DFT results

According to rev-vdW-DF2, CF3 on unpassivated CoSi2(111), Si-Co-Si trilayer-terminated (molecular adsorbate, areal density 0.91 nm⁻²) (remark: at best metastable, as a reacted form is lower in r2SCAN+rVV10) has a shortest bond from adsorbate C to surface Si of 1.98 Å.
According to rev-vdW-DF2, CO adsorbed on Si-terminated PtSi(011) (axes b < a < c) has a shortest bond from adsorbate C to surface Si of 1.84 Å and a C-O bond length within the adsorbate of 1.15 Å.
According to rev-vdW-DF2, CF2 on the bare (010) surface of orthorhombic NiSi (Pnma, b the shortest lattice parameter) (molecular adsorbate, areal density 0.89 nm⁻²) (remark: the thin slab distorts; the surface is metastable, as it has a lower form; at best metastable, as a reacted form is lower in r2SCAN+rVV10; a bond of the surface opens) has a shortest bond from adsorbate C to surface Si of 2.00 Å.
According to rev-vdW-DF2, cyclo[CH(SiCl3)CHCHCHCH] adsorbed on MoSi2(112), tetragonal polymorph, Si-terminated has a shortest bond from adsorbate C to surface Si of 2.00 Å, a longest Cl-Si bond length within the adsorbate of 2.06 Å, a Si-C bond length within the adsorbate of 1.86 Å and a longest C-C bond length within the adsorbate of 1.56 Å.